{"formula": "La2Rh4InSn3", "sg": "P-4m2", "case": "neutral In-on-Sn antisite (5-fold site), 30-atom cell, from the pure elements", "xc": "r2SCAN+SOC", "remark": "doubtful: it includes the strain energy of another functional's geometry", "defect formation energy [eV]": 0.55}
{"formula": "Pb3CdSn2Te6", "sg": "Pm", "case": "neutral Sn vacancy (site 1 of 2), 24-atom cell", "xc": "optB88-vdW", "DOS near EF (about ±0.4 eV) [states/eV per atom]": 0.315}
{"formula": "CrMn2Ni", "sg": "Fm-3m", "xc": "r2SCAN meta-GGA", "remark": "doubtful", "lowest optical phonon frequency at Γ (imaginary shown as negative) [cm⁻¹]": 149.0}
{"formula": "MgHfCuZn", "sg": "F-43m", "xc": "MACE-MPA-0 (machine-learned potential)", "average volume per atom [Å³ per atom]": 16.6}
{"formula": "chalcopyrite ZnGeAs2", "experimental value": "formation enthalpy = -73.2 kJ/mol, or -0.19 eV/atom", "xc": "DFT-LDA", "formation energy from the elements [eV/atom]": -0.07}
{"formula": "Tl2ZrS3", "sg": "P2_1/m", "case": "V_Zr^0, 24-atom simulation cell, with respect to the elemental phases", "xc": "GGA-PBEsol", "remark": "doubtful: it includes the strain energy of another functional's geometry", "defect formation energy [eV]": 7.24}
{"formula": "(11-20) Ru2CoNi3 surface", "sg": "P3m1", "case": "t_film = 5.2 Å", "xc": "HSE06 hybrid DFT", "remark": "doubtful: it includes the strain energy of another functional's geometry", "E_surf [J m⁻²]": 2.30}
{"formula": "IrO2", "sg": "P4_2/mnm", "case": "H_i^0, periodic cell with 24 atoms", "xc": "r2SCAN meta-GGA", "DOS near EF (about ±0.4 eV) [states/eV per atom]": 0.440}